Simulation summary

With rev-vdW-DF2, we obtain for SnGeSeS (Pm) (2 + 2 superlattice) an avg. distance from Ge to its 3 NNs of 2.552 angstrom and an avg. distance from Sn to its 3 NNs of 2.728 angstrom.